Computed values

Task: estimate the DFT (PBEsol) result for Ti2AlN (P63/mmc, No. 194) (+1.5% biaxial strain in the (11-20) plane, other dimensions held).
Answer: density of states within about 0.2 eV of the Fermi energy 0.479 states/eV per atom, strain energy Es 6.491 meV per atom and average in-plane stress (tensile positive) 5.728 GPa

Task: estimate the MS2 result for CdNbF6 (Fm-3m, No. 225) (on the lattice of PbNbF6) (remark: doubtful: the average over energy may be far from the value at the Fermi level itself, and can even change the other way).
Answer: density of states within about 0.2 eV of the Fermi energy 0.922 states/eV per atom

Q: What does r2SCAN meta-GGA give for MgAg5Al4 (P4/mmm) (remark: doubtful: it relaxed to a cell whose proportions differ from the given one's by over 8%)?
A: The density of states within about 0.2 eV of the Fermi energy is 0.223 states/eV per atom, the elastic modulus C11 is 88.01 GPa, the elastic modulus C12 is 76.87 GPa, the elastic modulus C13 is 104.8 GPa, the elastic modulus C33 is 100.7 GPa and the elastic modulus C44 is 66.62 GPa.

Q: What does DFT (PBEsol) give for HfMoSi2C4 (P3m1, No. 156)?
A: The density of states within about 0.2 eV of the Fermi energy is 0.314 states/eV per atom.

Q: What does r2SCAN meta-GGA give for NbAl6 (C2/m, No. 12) (+0.8% uniaxial strain along [001])?
A: The density of states within about 0.2 eV of the Fermi energy is 0.453 states/eV per atom, the strain energy Es is 0.557 meV per atom and the applied uniaxial stress (σ > 0 for tension) is 1.482 GPa.

Q: What does mBEEF give for Sc6FeSe2 (P-62m, No. 189)?
A: The density of states within about 0.2 eV of the Fermi energy is 1.072 states/eV per atom.

Q: What does BLYP give for RuPd3Ge2Si2 (P4mm, No. 99)?
A: The density of states within about 0.2 eV of the Fermi energy is 0.237 states/eV per atom, the spin polarisation near the Fermi level is 21.40 % and the largest atomic spin magnetic moment is 0.469 μB.

Task: estimate the r2SCAN meta-GGA result for MgSc3Se (Cmcm, No. 63) (remark: doubtful: the average over energy may be far from the value at the Fermi level itself, and can even change the other way).
Answer: density of states within about 0.2 eV of the Fermi energy 0.810 states/eV per atom

Q: What does DFT (PBEsol) give for Mg2LaRh (Cmcm, No. 63)?
A: The density of states within about 0.2 eV of the Fermi energy is 0.641 states/eV per atom.

Task: estimate the mBEEF result for Nb6ZnBi2 (P-62m) (on the lattice of Zr6ZnBi2).
Answer: density of states within about 0.2 eV of the Fermi energy 0.770 states/eV per atom

Task: estimate the HSE06 hybrid DFT result for hexagonal TiB2 (+1.2% uniaxial strain along [11-20]).
Answer: density of states within about 0.2 eV of the Fermi energy 0.099 states/eV per atom, strain energy Es 2.554 meV per atom and applied uniaxial stress (σ > 0 for tension) 8.042 GPa

Q: What does DFT-LDA give for Mg4IrPtIn2 (P-6m2, No. 187)?
A: The density of states within about 0.2 eV of the Fermi energy is 0.503 states/eV per atom.

Q: What does OFR2 give for Pt2SiGe2 (R3m)?
A: The density of states within about 0.2 eV of the Fermi energy is 0.409 states/eV per atom.

Q: What does r2SCAN meta-GGA give for NiCo2CuSn4 (C2/m) (on the lattice of NiAu2CuSn4)?
A: The density of states within about 0.2 eV of the Fermi energy is 0.707 states/eV per atom.

Q: What does HSE06 hybrid DFT give for TiWPt2Al4 (Pmm2, No. 25) (-3% biaxial strain in the (001) plane)?
A: The density of states within about 0.2 eV of the Fermi energy is 0.288 states/eV per atom.

Q: What does SG4 give for NbPtCu4 (F-43m, No. 216) (+2.4% biaxial strain in the (001) plane)?
A: The density of states within about 0.2 eV of the Fermi energy is 0.601 states/eV per atom, the strain energy Es is 14.39 meV per atom and the average in-plane stress (tensile positive) is 7.585 GPa.

Task: estimate the vdW-DF-cx result for W4C3 (R-3m) (on the lattice of V4C3).
Answer: density of states within about 0.2 eV of the Fermi energy 0.412 states/eV per atom

Task: estimate the DFT (PBEsol) result for TaNb2 (Cmmm, No. 65).
Answer: density of states within about 0.2 eV of the Fermi energy 1.442 states/eV per atom

Task: estimate the AM05 result for Ni2Ru7 (Immm, No. 71).
Answer: density of states within about 0.2 eV of the Fermi energy 1.188 states/eV per atom

Task: estimate the DFT (PBEsol) result for epsilon-TaN (P-62m, No. 189) (+2.4% shear strain between [1-100] and [11-20]).
Answer: density of states within about 0.2 eV of the Fermi energy 0.101 states/eV per atom, strain energy Es 3.339 meV per atom and shear component of the stress tensor 3.955 GPa

Task: estimate the DFT-LDA result for VPt3 (Pm-3m) (at 1.5 GPa).
Answer: density of states within about 0.2 eV of the Fermi energy 1.077 states/eV per atom, spin polarisation near the Fermi level 74.59 % and largest atomic spin magnetic moment 1.258 μB
When VPt3 (phase not stated) at ambient pressure is measured, the ordered moment is 1 μB (for V, 1.7 K, atomically ordered).

Task: estimate the DFT (PBEsol) result for Pt3PdNi4 (P4mm, No. 99).
Answer: density of states within about 0.2 eV of the Fermi energy 1.526 states/eV per atom, spin polarisation near the Fermi level -49.38 %, largest atomic spin magnetic moment 0.759 μB, magneto-crystalline anisotropy energy per atom (positive values indicate an easy axis) 0.431 meV per atom, volumetric magnetocrystalline anisotropy Kmc (positive for easy axis, negative for easy plane) 5.409 MJ/m³ and orbital moment of the most magnetic element 0.035 μB

Task: estimate the DFT (PBEsol) result for ordered MnSi0.5Ge0.5 (P21, No. 4).
Answer: density of states within about 0.2 eV of the Fermi energy 0.684 states/eV per atom, spin polarisation near the Fermi level -42.66 %, polycrystalline shear modulus in the Voigt-Reuss-Hill approximation 134.5 GPa, Hill-averaged Young's modulus 331.7 GPa, largest atomic spin magnetic moment 1.092 μB and νH 0.233

Q: What does r2SCAN meta-GGA give for Sc3Zn (Pm-3m, No. 221)?
A: The density of states within about 0.2 eV of the Fermi energy is 1.439 states/eV per atom, the mean Fermi velocity ⟨vF⟩ is 1.878 10⁵ m/s, the polycrystalline shear modulus in the Voigt-Reuss-Hill approximation is 36.84 GPa, the Hill-averaged Young's modulus is 92.24 GPa, the elastic modulus C11 is 98.75 GPa and the elastic modulus C12 is 43.63 GPa.